Computed values

| Formula | Space group | Theory | Average distance between Zn and its 6 nearest neighbours [Å] | Average distance between Cd and its 6 nearest neighbours [Å] |
|---|---|---|---|---|
| Cd₂ZnMg₉O₁₂ | C2/m | DFT (PBE) | 2.234 | 2.322 |
| SrHfZn2Cd2Sb4 | P2/m | DFT (PBEsol) | 2.761 | 2.954 |